formula, space group, functional, average electron effective mass [m_e]
AsGeO6Tl, P312, r2SCAN, 0.19
AgAsO6Se, P312, r2SCAN, 0.39